DFT results

With PBEsol, we obtain for ordered Mg0.5Cd0.5Te (I-42d) (+3% axial strain in the [001] direction) an average volume per atom of 33.9 Å3/atom.
With PBEsol, we obtain for a freestanding sheet of InGaSSe an electron affinity of 4.26 eV.
With LAK, we obtain for TaVO4 (P2_1/c) (fixed TaNbO4 cell) a net magnetic moment μ of 0.33 μB/atom.
With r2SCAN, we obtain for Cd5S2SeTe2 (R3m) (+2% biaxial strain in the (0001) plane) a computed direct band gap of 0.472 eV.